Simulation summary

CHOH(ads) → HCO(ads) + H(ads) on the Rh(211) surface by r²SCAN+rVV10//rev-vdW-DF2 (remark: the same calculation in rev-vdW-DF2 missed its lab check; the slab's lower magnetic state isn't used) → transition-state energy relative to the adsorbed reactant 0.68 eV
cubic boron arsenide, migration of the Mg interstitial, path: the lowest for long-range travel, charge +2 by HSE (remark: not checked against measurements) → lowest principal value of the migration dipole tensor, P<sub>saddle</sub> − ⟨P<sub>ground</sub>⟩ with the ground state averaged over its orientations (positive when it dilates the lattice) -5.9 eV, middle principal value of the elastic dipole difference between the transition state and the orientational average of the ground state, positive for expansion 8.2 eV, highest principal value of the activation elastic dipole tensor (saddle point minus orientation-averaged ground state, positive for expansion) 8.2 eV
an O vacancy near the interface of orthorhombic Hf0.5Zr0.5O2(100) on amorphous SiO2, 3.0 Å into the orthorhombic Hf0.5Zr0.5O2 from interface 1, at a site bonded to 2 Hf + 2 Zr by HSE (remark: one site in one model) → total spin magnetization in charge state +1 1 μ_B, shortest Hf-Hf distance across the vacancy in charge state +1 3.56 Å, maximum on-site spin moment from Hirshfeld partitioning, on Hf, charge state +1 0.26 μ_B
a-InGaZnO (In:Ga:Zn = 5:1:6), O atom (neighbours Zn at 1.95 Å (which has 3 O), Zn at 2.15 Å (4 O), In at 2.18 Å (6 O), Zn at 2.20 Å (4 O); 2.6 Å from the defect) at an O vacancy holding one H (charge 0; as H on metal; the missing O was bonded to 2 In and 2 Zn; nearest metals Zn at 1.9 Å, Zn at 2.1 Å, In at 2.1 Å, In at 2.3 Å and In at 3.7 Å) by HSE06 on r²SCAN geometries (remark: a learned potential made the glass; this form is never the stable one in HSE06) → atomic s spin population ρ<sub>s</sub> in the PAW sphere 0.003 electrons, atomic p spin population (PAW sphere) 0.067 electrons
amorphous In-Ga-Zn oxide (In:Ga:Zn = 10:1:1), Ga atom (bonded to 4 O at 1.83 to 1.88 Å), defect-free, quenched sample 4 by r²SCAN with semicore states (remark: such values missed their lab check; a learned potential made the glass) → ⁷¹Ga quadrupolar coupling constant C_Q -10.8 MHz
a-InGaZnO (In:Ga:Zn = 1:4:1), O atom (bonded to 2 Ga and 1 Zn at 1.84 to 2.01 Å), defect-free, melt-quenched sample 2 by LAK on r²SCAN geometries (remark: such values missed their lab check; a learned potential made the glass) → ¹⁷O quadrupole coupling C_Q (eQV_zz/h) 5.08 MHz
isolated system of one neutral gallium atom and one neutral zirconium atom, state: lowest found, energy reference: free atoms by scalar-relativistic ωB97M-V (remark: not checked against measurements) → energy relative to the separated atoms at R = 0.7 Å 591.3 eV, energy relative to the separated atoms at R = 0.8 Å 349.2 eV, energy relative to the separated atoms at R = 0.9 Å 217.9 eV, energy relative to the separated atoms at R = 1 Å 140.7 eV, energy relative to the separated atoms at R = 1.1 Å 91.99 eV, energy relative to the separated atoms at R = 1.2 Å 60.40 eV
breakdown of H<sub>2</sub> already adsorbed on mixed nitrogen/titanium-terminated TiN(100) into 2 adsorbed hydrogen atoms by RPBE//rev-vdW-DF2 → transition-state energy relative to the adsorbed reactant 0.94 eV, transition-state level on the energy profile, with the gas-phase reactant as zero 1.01 eV
Al3Sc (space group Pm-3m), free-standing 1.02 nm thick (100) film, 5 atomic layers, both faces Al-terminated, with 6 N atoms/nm² adsorbed in an ordered layer on the top face, 300 K, current along [010] by PBEsol on rescaled r²SCAN geometries (remark: not checked against measurements) → ballistic Landauer conductance per width 5.88 G₀/nm, Sharvin conductance per unit area 0.448 ×10¹⁵ S/m², ballistic conductance per unit area relative to bulk 0.766, σ/σ<sub>bulk</sub> in the constant relaxation time approximation with τ = τ<sub>bulk</sub> 0.574, fraction of the adsorbate-free film's ballistic conductance along the same lattice direction 0.852
the gas-phase dissociative electron attachment e⁻ + WOCl3 → WCl3 + O⁻ by r²SCAN-D4//ωB97X-D3(BJ) (remark: not checked against measurements) → thermodynamic threshold energy at 0 K 5.75 eV
polar o-HfO<sub>2</sub> with 6.25% of the cations replaced by In and 1.56% of the O sites left vacant as compensation, (111) film, +2% biaxial strain, Hf<sub>30</sub>In<sub>2</sub>O<sub>63</sub> SQS cell, single domain, axis 1 = long axis, axis 3 ∥ P (fluorite reference) by GGA-PBEsol (remark: not checked against measurements) → elastic stiffness coefficient c11 (Voigt notation) 296 GPa, elastic stiffness coefficient c22 (Voigt notation) 363 GPa, elastic stiffness coefficient c33 (Voigt notation) 367 GPa, elastic stiffness coefficient c23 (Voigt notation) 114 GPa, elastic stiffness coefficient c13 (Voigt notation) 85 GPa, elastic stiffness coefficient c12 (Voigt notation) 110 GPa
hydroxylated MgO(111) whose bridging OH density is 13.1 nm⁻², reaction O-H* + Hf(NMe2)4 → O-Hf(NMe2)3* + HNMe2 (first ligand exchange), A = 0.91 nm² per surface cell by HSE06-D3(BJ)//r²SCAN+rVV10 (remark: not checked against measurements) → ΔE<sub>ads</sub> before reaction (negative if bound) -1.33 eV, reaction energy from separated reactants to separated products -2.30 eV, reaction energy ΔE, separated reactants → separated products, at the most favorable site found -2.36 eV, energy of the adsorbed products relative to the separated reactants, before desorption -2.22 eV
isolated system of one neutral palladium atom and one neutral indium atom, lowest electronic state found, classical scattering, repulsive part of the potential, Pd projectile on a stationary In target, lab-frame energy by scalar-relativistic r²SCAN (remark: not checked against measurements) → nuclear stopping power per unit atomic number density at 193 eV 509 eV Å², nuclear stopping power per unit atomic number density at 578 eV 987 eV Å², nuclear stopping power per unit atomic number density at 1927 eV 1840 eV Å², nuclear stopping power per unit atomic number density at 5781 eV 3040 eV Å²
Cu2O(100) with 5.6 bridging OH per nm² (a model of copper's native oxide), reaction Mo(C6H6)2 → Mo(C6H6)* + C6H6, 1.43 nm² cell by optB88-vdW//r²SCAN+rVV10 (remark: not checked against measurements; a structure isn't fully relaxed) → reaction energy from the separated reactants to the separated products 0.18 eV, reaction energy between isolated reactants and isolated products, surface annealed -0.09 eV
amorphous SiO<sub>2</sub> slab bearing 4.1 OH per square nanometer of surface, band of the Hf-Cl stretch of Cl bonded to Hf (mixed with the torsion of OH bonded to Si; one mode per cell) at the reacting site before the step O-H* + O-HfCl3* → (O)2HfCl2* + HCl (earlier: HfCl4 binds at O-H and loses Cl as HCl), in-plane cell area of 1.5 nm² by GGA-PBEsol (remark: not checked against measurements; one small patch, and a learned potential made the glass; less sure, as it couples to atoms that were held; rough, from few k-points) → in-plane infrared intensity I<sub>x</sub> + I<sub>y</sub> per cell 59 km/mol
N_O defect in a-In-Ga-Zn-O with a cation ratio of In:Ga:Zn = 1:1:4, on a host O site, original nearest neighbours Zn (1.97 Å), Zn (1.97 Å), In (2.08 Å) and In (2.48 Å) by DD-PBE0 (remark: a learned potential made the glass; not checked against measurements, and a related check on crystals missed; one site in one model) → reaction energy for filling the oxygen vacancy with ½N<sub>2</sub> (charge state 0 → -1, Fermi level at the CBM, negative if favorable) 0.66 eV, reaction energy for filling the oxygen vacancy with ½N<sub>2</sub> (charge state +2 → -1, Fermi level at the CBM, negative if favorable) -0.43 eV
AlN(0001), with NH2 on three in four of the top Al atoms and NH3 on the rest, C atom (in C4HF5; bonded to H and 2 C) of reacted hexafluorobutadiene (split into C4HF5 (with H from the slab, on N) and F (with no bond to the surface)), coverage 1.00 per nm² by r²SCAN ΔSCF on r²SCAN+rVV10 geometries (remark: not checked against measurements; the slab has an unscreened polarization field; other products may be lower) → core-level C 1s binding-energy shift (relative to C bonded to 2 C and F in gaseous C4F6) -5.40 eV, initial-state part of the C 1s shift (relative to C bonded to 2 C and F in gaseous C4F6) -4.05 eV, final-state (screening) part of the C 1s shift (relative to C bonded to 2 C and F in gaseous C4F6) -1.35 eV
TiO<sub>2</sub> in the α-PbO<sub>2</sub> structure with 1 Ti replaced by Si in a cell of 16 formula units, cell and ions fully relaxed at 0 GPa, C2 by HSE06 on r²SCAN+rVV10 geometries (remark: not checked against measurements; the α-PbO2-type cell's phonons weren't tested) → calculated E<sub>g</sub> 4.09 eV
melt-quenched amorphous InGaZnO<sub>4</sub> (quench rate 270 K/ps), O atom (neighbours Zn at 1.94 Å (which has 4 O), In at 2.05 Å (5 O), In at 2.06 Å (5 O)), defect-free, melt-quenched sample 2 by r²SCAN ΔSCF (remark: not checked against measurements; a learned potential made the glass) → XPS chemical shift ΔE<sub>b</sub> of the O 1s level relative to its mean in the defect-free film -0.77 eV
tungsten disilicide (space group I4/mmm), vacancy-mediated Cu diffusion, W sublattice, paired with V_W, rich limits at the elemental references or the onset of spontaneous vacancy formation, other compounds not considered by r²SCAN (remark: this method missed its lab check; may not be converged with the cell's size; an upper bound; diffusion in real samples may be far faster) → diffusion activation energy at the equilibrium vacancy concentration under W-rich conditions 9.99 eV, diffusion activation energy at the equilibrium vacancy concentration under Si-rich conditions 9.06 eV
F/a-Al<sub>2</sub>O<sub>3</sub> at 7.2 F atoms nm⁻², surface F atom (bonded to Al; 0.3 Å above the adsorbate-free surface's top heavy atom) beside intact adsorbed NH3, surface coverage 0.90 nm⁻² by r²SCAN+rVV10 (remark: one small patch, and a learned potential made the glass; the surface is metastable, as it has a lower form; a bond of the surface opens) → interatomic distance between bonded F and Al atoms 1.67 Å
gaseous TaF3Cl⁻, singlet, anion of: chlorotrifluorotantalum by ωB97X-D3(BJ) → Ta(center)–F(ligand) distance 1.911 Å, Ta–Cl interatomic distance 2.386 Å, smallest ∠(Cl–Ta–F) 90 deg, largest Cl–Ta–F bond angle 180 deg, smallest ∠(F–Ta–F) 90 deg, ∠(F–Ta–F)_max 180 deg
a-InGaZnO (In:Ga:Zn = 5:1:3), O atom (neighbours Ga at 1.89 Å (which has 4 O), Zn at 2.02 Å (4 O), In at 2.24 Å (6 O), In at 2.42 Å (5 O); 2.7 Å from the defect) at an O vacancy (charge 0; the missing O was bonded to 4 In; nearest metals In at 1.7 Å, In at 1.9 Å, In at 2.1 Å, In at 2.6 Å and Zn at 3.2 Å), broadened by 1 eV, energy scale aligned to the experimental peak of ZnO by r²SCAN with half a core hole (remark: such values missed their lab check; a learned potential made the glass; it may ionize in a larger cell) → X-ray absorption onset E<sub>onset</sub> at the O K edge (0.25 Mb criterion) 531.73 eV, E<sub>centroid</sub> (O K-edge XAS, 528–548 eV) 538.53 eV, O K-edge XAS peak position (1st of 2 peaks) 534.4 eV, absorption peak position E<sub>peak</sub> at the O K edge (peak 2 of 2) 536.6 eV
amorphous In-Zn oxide (In:Zn = 5:1), O atom (bonded to 3 In and 1 Zn; 3.14 Å from the defect) at an O vacancy (charge +2; the missing O was bonded to 4 In and 1 Zn; nearest metals Zn at 2.2 Å, In at 2.5 Å, In at 2.6 Å, In at 2.7 Å and In at 2.8 Å) by r²SCAN (remark: such values missed their lab check; a learned potential made the glass) → ¹⁷O quadrupole coupling C_Q (eQV_zz/h) 2.89 MHz, η (EFG) 0.72
dissociation of cyclo[CH(SiI<sub>2</sub>)CHCHCHCH]* into cyclo[CH(SiI)CHCHCHCH]* and I* on the Ni-terminated (100) slab of δ-Ni<sub>2</sub>Si (b < a < c) by harmonic transition-state theory on rev-vdW-DF2 (remark: this method missed its lab check on barriers) → 200 °C forward rate constant, log10(k/s⁻¹) 11.6, 300 °C forward rate constant, log10(k/s⁻¹) 11.7, 400 °C forward rate constant, log10(k/s⁻¹) 11.8, log10(k<sub>rev</sub>/s⁻¹) at 300 °C, per site at unit coverages 8.9
5-layer stack of BN in Ab Bc Ca Bc Cb stacking, site letters run upward through the stack, cations lowercase and anions uppercase by optB86b-vdW (remark: not checked against measurements) → E<sub>v</sub> vs. top-surface vacuum level -5.866 eV, conduction band minimum relative to the top vacuum level -1.730 eV
fragmentation of a free Zr(NH<sub>2</sub>) molecule into Zr⁺ + NH<sub>2</sub>⁻ by inelastic electron scattering by PBE0-D3(BJ)//ωB97X-D3(BJ) (remark: not checked against measurements; a ground state's spin is unsure; an atom's spin-orbit lowering may be too small) → thermodynamic threshold energy at 0 K 9.79 eV
clean β-Si<sub>3</sub>N<sub>4</sub>(0001) surface, C atom (in C4H11NSi; bonded to 3 H and N; C-N 1.51 Å) of reacted SiMe3(NMe2) (split into C4H11NSi (on N and Si), H (on N) and CH3 (on Si)), surface coverage 0.67 nm⁻² by r²SCAN ΔSCF on r²SCAN+rVV10 geometries (remark: its lab check passed, but had no case like this; the surface is metastable, as it has a lower form; other products may be lower) → C 1s XPS peak position on a binding-energy scale zeroed at the adsorbate-free surface's vacuum level and calibrated with one measured line 291.82 eV
surface reaction SiHOC(CH<sub>3</sub>)(CHC(CH<sub>3</sub>)(O))_ads → acac_ads + SiH_ads on Ir(211), acac: acetylacetonate by optB88-vdW//rev-vdW-DF2 (remark: the same calculation in rev-vdW-DF2 missed its lab check) → transition-state energy relative to the adsorbed reactant 0.57 eV
F dopant at the O site of amorphous In-Ga-O with cation ratio In:Ga = 1:2, mean over sites, Fermi level at the conduction band minimum, against ½F<sub>2</sub> and ½O<sub>2</sub> by DD-PBE0 (remark: a learned potential made the glass; not checked against measurements; some sites trap no further electrons; some of its traps are shallow in r2SCAN, and may ionise in a larger cell) → energy required to form the defect in charge state -1 0.14 eV
ferroelectric Pca2_1 Hf<sub>0.5</sub>Zr<sub>0.5</sub>O<sub>2</sub>(111) film sandwiched between Ru(0001) electrodes under short-circuit conditions, 6 cation planes thick, ordered alloy, hcp Ru strained to fit the film, abrupt single-domain model, polarization counted from cubic fluorite, with Nb in place of all the outermost cations and 1/2 O added for each outermost cation at its top interface, polarized away from the top interface by RPBE on r²SCAN+rVV10 geometries (remark: not checked against measurements) → change in conduction band offset at the top electrode relative to the stoichiometric interface -0.34 eV
V_O filled by one H in amorphous Ga-Zn-O, Ga:Zn = 2:1, defect charge -1, H bridging two Ga at 1.65 and 1.79 Å, H to nearest O 2.54 Å by r²SCAN (remark: a learned potential made the glass; this method's wavenumbers just missed their lab check) → highest H vibrational frequency in the harmonic approximation 1583 cm-1, H Bader charge -0.49 e